First-principles data

When SiHCl2 on the Si-terminated CoSi2(111) surface with a precoverage of 3.4 EtCp per nm² (lateral cell area: 1.49 nm²) is calculated with rev-vdW-DF2 (remark: the layer has a lower arrangement that the search missed), the shortest Si-Co distance (adsorbate Si, surface Co) is 2.27 Å, the shortest Si(adsorbate)–Si(surface) bond length is 2.70 Å, the r_max(Cl–Si), adsorbate-internal bonds is 2.17 Å and the r(Si–H) within the adsorbate is 1.49 Å.